First-principles data

The recoil ejection of Br from the surface of Br-modified Cu(110) (11.2 Br nm⁻² added to the bare surface) (T = 0 K, cell area A = 0.72 nm², outward recoil ⊥ surface, Br bound to 4 substrate Cu atoms, height −2.79 Å relative to the topmost atom) was studied in r2SCAN, where its mean d_Br-Cu to the surface prior to the kick equals 2.61 Å, its Bader charge on the kicked Br atom before the kick equals -0.47 e and its average Bader charge on the bonded Cu neighbours prior to recoil equals 0.41 e.